{"formula": "aqueous conversion of [B(C6H5O7)(OH)]⁻ (tetrahedral, singlet, ligand bound by 1 alcohol O and 2 carboxyl O, protonated at carboxyl O) to [B(C6H6O7)(OH)2]⁻ (tetrahedral, singlet, ligand bound by 1 alcohol O and 1 carboxyl O, protonated at carboxyl O ×2)", "case": "balanced by liquid water; ligand, in any protonation state: citrate", "xc": "LC-ωPBE-D3(BJ)/SMD//B3LYP-D4 with no outer waters", "remark": "not checked against measurements", "standard ΔG at 25 °C [kJ mol⁻¹]": 32.5}
{"formula": "oxidation of the Zn–Se bond in the ZnSe cluster model Zn(OH)(H2O)2-SeH by Br2 in aqueous solution", "case": "1 M etchant, +3 explicit H2O, multi-step oxidation", "xc": "ωB97M-V/SMD//B3LYP-D4", "remark": "this method missed its lab check; the metal has fewer neighbors than in many solids, so may react far more easily than its film; the metal may hold too few waters; ωB97M-V's barriers on metals are below measured ones", "Gibbs free energy of activation ΔG‡ at 25 °C for the greatest climb from the reactants or any previously reached minimum [kJ mol⁻¹]": 11.3, "log10 of the pseudo-first-order Eyring rate constant per bond in s⁻¹ at 25 °C and 1 mol/L etchant": 10.8}
{"formula": "ordered Sc0.125Al0.875N", "sg": "Cm", "case": "Sr incorporated on the Sc sublattice, atomically ordered alloy", "xc": "DFT (r2SCAN)", "remark": "this charge state isn't settled", "minimum Sr–N interatomic distance in charge state +2 [angstrom]": 2.29, "Sr dopant offset from the lattice site at q = +2 [angstrom]": 0.07}
{"formula": "clean NiSi(010) slab (Miller indices referred to the Pnma cell with b shortest)", "case": "intact adsorbed BH3, adsorption density 0.89 nm⁻²", "xc": "r2SCAN on r2SCAN+rVV10 geometries", "remark": "the thin slab distorts; the surface is metastable, as it has a lower form", "work function (WF) of the surface with the adsorbed species [eV]": 4.73}
{"formula": "La + Pb system (two neutral atoms in free space)", "case": "lowest-energy state found, zero impact parameter, as a function of c.m. collision energy", "xc": "scalar-relativistic CCSD(T)", "remark": "not checked against measurements; lacks spin-orbit coupling, which matters here; less sure, as one determinant describes the pair poorly", "turning-point distance for a collision energy of 3 eV [angstrom]": 2.166, "turning-point distance for a collision energy of 10 eV [angstrom]": 1.940}
{"formula": "molybdenum mononitride (MoN)", "sg": "Pnma", "case": "Li incorporated on the Mo sublattice, rich limits from the elemental reference phases or the onset of spontaneous vacancy formation, neglecting secondary compound phases", "xc": "RPBE on r2SCAN geometries", "remark": "not checked against measurements; the perfect host can distort, which makes this less sure", "solution energy of Li under Mo-rich conditions, relative to bulk Li [eV]": -0.98, "solution energy of Li under N-rich conditions, relative to bulk Li [eV]": -1.42}
{"formula": "gaseous Rh(iPr-amd)(C2H4)", "case": "name: (N,N'-diisopropylacetamidinato)(ethylene)rhodium", "xc": "ωB97M-V//ωB97X-D3(BJ)", "remark": "not checked against measurements", "ionisation energy (vertical) [eV]": 6.66, "adiabatic ionization energy [eV]": 6.37, "vertical electron affinity (VEA) [eV]": 0.02, "EA_ad [eV]": 0.91, "vertical detachment energy (VDE) of the anion [eV]": 1.66}
{"formula": "ZrSiO4", "sg": "I41/amd", "case": "Na on Si's site, with the pure elements as reservoirs", "xc": "rev-vdW-DF2 with HSE06 band edges", "remark": "not converged with the cell's size; an unsure finite-size correction; not checked against measurements", "midgap formation energy [eV]": 8.51, "most stable charge state with the Fermi level at midgap [e]": -3}
{"formula": "slab of Al0.25Ga0.75N with Si3N4-covered polar faces", "case": "Si atom (bonded to 4 N at 1.71 to 1.78 Å; 3.4 Å from the defect's centre; 3.2 Å into the amorphous Si3N4 from the interface at the N face (000-1) of Al0.25Ga0.75N) at an N vacancy (charge +3; 4.0 Å into the amorphous Si3N4 from the interface at the N face (000-1) of Al0.25Ga0.75N) in a stack", "xc": "HSE06 ΔSCF", "remark": "atoms' shifts narrowly missed their lab check; one small model of the interface; the frozen core made Si's shifts 12% too large in test molecules", "ΔBE(Si 2p) vs. the interior mean of defect-free amorphous Si3N4 [eV]": 1.11}
{"formula": "gaseous SiHI", "case": "name: iodosilylene", "xc": "binary-encounter-Bethe (BEB) theory on G0W0 levels//ωB97X-D3(BJ)", "remark": "not checked against measurements", "electron energy at which the ionization cross section peaks [eV]": 51}
{"formula": "first-order saddle point on the gas-phase ligand-exchange pathway from IrCl(CO)3 + SiH(CH3)3 to IrH(CO)3 + SiCl(CH3)3", "case": "singlet pathway, elementary step 2 of 2", "xc": "ωB97X-D3(BJ)", "unsigned imaginary frequency ν_i [cm^-1]": 184, "bond length d_Ir–Si of the additional bond between the two reacting species [angstrom]": 2.73, "Mayer bond order of the extra iridium–silicon bond connecting the two reactant fragments": 0.33, "sum of Hirshfeld atomic charges Σq over the fragment from reactant 1 [e]": -0.01}
{"formula": "c-silicon", "case": "complex of an interstitial vanadium atom and an Au substitutional, charge -1, spin 3/2, about C3v symmetry, nucleus: Si with 4 Si at 2.32 to 2.43 Å and 1 V at 2.49 Å, 2.49 Å from the atom with the most spin, mean of 3 alike", "xc": "hybrid DFT (HSE06)", "remark": "sensitive to the k-mesh; the isotropic part lacks core polarization", "²⁹Si A-tensor principal component of least magnitude [MHz]": 16.4, "median-magnitude eigenvalue of A(²⁹Si) [MHz]": 17.8, "silicon-29 hyperfine interaction along the principal axis of strongest coupling [MHz]": 19.3}
{"formula": "chd* → cyclo[CH2CHCHCHCHCH]* + H* on Ir(111) with 2.9 CH2CHCH2 nm⁻² preadsorbed", "case": "1.03 nm² cell, chd: 1,3-cyclohexadiene", "xc": "rev-vdW-DF2", "remark": "this method missed its lab check on clean surfaces' barriers; the layer rearranges into a higher form than its reference, and a lower one may exist; any barrier to entering the layer is left out", "E_TS − E(gas-phase reactant) [eV]": -1.24}
{"formula": "4H-silicon carbide", "case": "Sc-B pair (Sc(Si)–B(Si)), 4H, q = -1, Cs symmetry", "xc": "RPBE at r2SCAN's lattice", "mean B–C distance (defect B to 3 C neighbours) [angstrom]": 1.714}
{"formula": "reaction Ru(PhEt)(chd)* + O* → Ru(chd)* + cyclo[C(CH2CH3)CH(O)CHCHCHCH]* on Ru(10-15) precovered with 5.9 O per nm²", "case": "1.69 nm² cell, PhEt: ethylbenzene, chd: 1,3-cyclohexadiene", "xc": "harmonic transition-state theory on r2SCAN+rVV10//rev-vdW-DF2", "remark": "the same calculation in rev-vdW-DF2 missed its lab check on clean surfaces' barriers; a bond is so stretched that an adsorbate may be little more than its pieces; the layer rearranges into a higher form than its reference, and a lower one may exist; the search may have missed a lower arrangement of the layer; the barrier may be too low, as DFT didn't follow the whole path; only an estimate, as no saddle converged; may be too fast, as any rise to the separated fragments isn't counted", "log10 of the site-normalized forward rate constant in s⁻¹ at unit coverages, 200 °C": -1.9, "log10 of the site-normalized forward rate constant in s⁻¹ at unit coverages, 300 °C": 0.8, "log10 of the site-normalized forward rate constant in s⁻¹ at unit coverages, 400 °C": 2.7}
{"formula": "Al3Cu2", "sg": "P-3m1", "case": "C at a vacancy of Cu near Cu on Al's site, replacing one 1a Al atom", "xc": "r2SCAN + defect scattering theory", "remark": "not checked against measurements; may depend on the cell's size", "average residual resistivity per at.% over crystal directions, dilute limit [μΩ cm per at.%]": 37.0, "dilute-limit defect resistivity per at.% for current along a [μΩ cm per at.%]": 32.4, "specific residual resistivity along the c axis (dilute limit) [μΩ cm per at.%]": 46.2}
{"formula": "Ga_Cd-doped wurtzite CdS (P63mc, 2.78% of Cd sites, 5.5×10²⁰ cm⁻³)", "case": "periodic dopant array, charge state q = 0, cell fixed to the undoped r2SCAN+rVV10 lattice, no SOC", "xc": "TASK on r2SCAN geometries", "remark": "not checked against measurements", "rigid-band E_F − E_CBM of the pure host at equal electron concentration [eV]": 0.822, "density of states at the Fermi energy for a rigid-band model of the pristine host with equal electron density [per eV per cm³]": 1.3e+21}
{"formula": "amorphous In-Ga-Zn oxide (In:Ga:Zn = 5:1:3)", "case": "O atom (of those within 4 Å) whose 1s level changes most at an O vacancy holding one H (charge +1)", "xc": "LAK ΔSCF on r2SCAN geometries", "remark": "not checked against measurements; a learned potential made the glass; some sites aren't minima in HSE06; some sites include a lasting rearrangement of the glass", "O 1s XPS BE shift variability between sites (1 SD, n = 18) [eV]": 0.38}
{"formula": "amorphous Ga-Zn oxide (Ga:Zn = 1:2)", "case": "Zn atom (bonded to 3 O; 3.44 Å from the defect) at an O vacancy (charge 0; the missing O was bonded to 1 Ga and 3 Zn; nearest metals Zn at 1.5 Å, Ga at 1.7 Å, Zn at 2.2 Å, Zn at 2.2 Å and Zn at 3.3 Å)", "xc": "DFT (r2SCAN)", "remark": "not checked against measurements; a learned potential made the glass; with the core hole its sign may differ", "initial-state Zn 1s core-level shift (CLS) from the mean Zn binding energy in the defect-free film [eV]": 0.50, "initial-state Zn 1s core-level shift (CLS) from the same atom's binding energy in the pristine structure [eV]": -0.01}
{"formula": "Ge vacancy defect near the (001) Ge/SiO2 interface", "case": "in Ge, 7.7 Å from interface 1, site coordinated by 4 Ge, E_F at the Ge VBM, chemical potential referenced to Ge", "xc": "HISS", "remark": "one site in one model; not converged with the cell's size; not checked against measurements", "E_form(q = +1) [eV]": 3.99, "E_form(q = 0) [eV]": 3.95, "E_form(q = -1) [eV]": 4.07, "E_form(q = -2) [eV]": 4.50, "E_form(q = -3) [eV]": 5.30}
{"formula": "clean platinum (111) surface", "case": "ordered monolayer of the carboxylic acid C8H8O2 (R-COOH → RCOO* + ½ H2, R = benzyl), coverage 5 molecules nm⁻², 2 per surface cell", "xc": "rev-vdW-DF2", "remark": "this kind of calculation missed its lab check; such tilts were far too large", "average tail tilt angle from the surface normal [degrees]": 38.5}
{"formula": "titanium diboride (TiB2)", "sg": "P6/mmm", "case": "AlB2 prototype, [2-1-10] tensile loading, all other stresses zero", "xc": "DFT (r2SCAN)", "true stress at 15% elongation [GPa]": 64.0, "true stress at 17.5% elongation [GPa]": 68.7}
{"formula": "diamond (carbon)", "case": "Se substitutional, charge state +1, 1 unpaired electron, free-carrier scattering neglected, defect concentration 1 × 10²⁰ cm⁻³", "xc": "HSE06 (partly with r2SCAN force constants) + T-matrix and Boltzmann transport", "remark": "the same calculation in r2SCAN missed its lab check on dopants that give free carriers; leaves out scattering by the defect's spin or reorientation; from a small supercell, whose images affect the defect strongly", "mode-averaged phonon scattering rate at 4 THz due solely to defect-induced mass disorder [ns⁻¹]": 1.8, "mode-averaged phonon scattering rate at 6 THz due solely to defect-induced mass disorder [ns⁻¹]": 16, "mode-averaged phonon scattering rate at 8 THz due solely to defect-induced mass disorder [ns⁻¹]": 170, "mode-averaged phonon scattering rate at 12 THz due solely to defect-induced mass disorder [ns⁻¹]": 210, "mode-averaged phonon scattering rate at 16 THz due solely to defect-induced mass disorder [ns⁻¹]": 74, "mode-averaged phonon scattering rate at 24 THz due solely to defect-induced mass disorder [ns⁻¹]": 75}
{"formula": "CoH(PF3)4 adsorbed on Si-terminated CoSi2(111) precovered with 6.1 Co per nm²", "case": "1.49 nm² cell", "xc": "rev-vdW-DF2", "remark": "this method missed its lab check on clean surfaces; an adsorbed state may be short-lived", "E_ad (negative = bound) [eV]": -1.00}
{"formula": "non-crystalline InGaZnO4 formed by cooling at 270 kelvin per picosecond", "case": "Ga atom (with a share of the trapped electrons; neighbours O at 1.86, 1.86 and 1.87 Å; nearest metal Zn at 2.53 Å; 1.71 Å from the defect) at an O vacancy with one H 2.1 Å away (charge -1; as H on metal; the missing O was bonded to 1 Ga and 3 Zn; the metals nearest to the vacant site are Ga at 1.7 Å, Zn at 1.8 Å, Zn at 2.0 Å, Zn at 2.6 Å and Zn at 2.7 Å)", "xc": "HSE06 ΔSCF on r2SCAN geometries", "remark": "not checked against measurements; a learned potential made the glass; it may ionize in a larger cell; metals trap two of the electrons, and in HSE06 such forms are almost never as stable as charge +1; includes a lasting rearrangement of the glass; without the cell's charged background, about 0.2 eV higher per unit of positive charge", "Ga 2p binding energy relative to the average for gallium in the defect-free film [eV]": -1.66}
{"formula": "gas-phase reaction [AlMe2Et]2 → 2 AlMe2Et", "xc": "a collision-limit estimate on CCSD(T)//PBE0-D3(BJ)", "remark": "not checked against measurements; at the collision or kT/h limit", "log10 of an upper bound on the high-pressure rate constant in s⁻¹ at 300 °C": 13.1}
{"formula": "Al(CH3)3* + NiCl2* -> Al(CH3)3Cl* + NiCl* on Al-terminated NiAl (100)", "xc": "r2SCAN+rVV10//rev-vdW-DF2", "remark": "this method puts whole depositions too far uphill; a bond is so stretched that an adsorbate may be little more than its pieces", "ΔE of reaction with adsorbates at infinite separation [eV]": 0.16}
{"formula": "the gas-phase protolysis PtCl2(CO)2 + PH3 → Pt(PH2)Cl(CO)2 + HCl", "xc": "CCSD(T)//ωB97X-D3(BJ)", "remark": "the same calculation in ωB97M-V missed its lab check on transition metals' reaction enthalpies", "ΔH_rxn at 298 K [kJ mol⁻¹]": -9.6}
{"formula": "Rh(acac)(CO)2* → Rh(CO)2* + acac* on Rh(211) with 7.9 O per nm² preadsorbed", "case": "1.78 nm² cell, acac: acetylacetonate", "xc": "RPBE//rev-vdW-DF2", "remark": "the surface itself rearranges; DFT didn't follow the whole path", "E_TS − E(gas-phase reactant) [eV]": 1.64}
{"formula": "(Y, W) co-doped monoclinic HfO2 (P21/c) with 6.25% Y and 3.12% W on the cation sites", "case": "σ = 0, single SQS configuration, Hf29Y2WO64", "xc": "r2SCAN+rVV10", "Y effective coordination number": 6.7, "mean bond distance of Y to its bonded neighbours [angstrom]": 2.246, "Hf effective coordination number": 6.7, "mean bond distance of Hf to its bonded neighbours [angstrom]": 2.126, "W effective coordination number": 6.2, "mean bond distance of W to its bonded neighbours [angstrom]": 1.967}
{"formula": "amorphous Na2Si2O5 network", "case": "one He atom, at one cell's bottleneck, in a ring of 3 Na, 2 Si and 5 O atoms, centred 1.96 Å from the nearest atom of the undisturbed glass, closest contact He to Na 2.12 Å, at the transition state", "xc": "r2SCAN+rVV10", "remark": "a learned potential made the glass", "Bader charge on He [e]": -0.02, "maximum displacement d_max of any glass atom [angstrom]": 0.21, "energy cost of deforming the glass [eV]": 0.11}
{"formula": "pristine Al(111)", "case": "band of the rock of CH3 bonded to N (the 3rd highest in wavenumber of 3 such; one mode per cell) at the reacting site after the step SiMe3* → SiMe2* + Me* (earlier: SiMe3(NMe2) dissociates at its bond to NMe2), cell area 1.1 nm²", "xc": "DFT (PBEsol)", "remark": "such values missed their lab check in r2SCAN+rVV10; the product may have lower forms", "harmonic frequency ω [cm^-1]": 1054}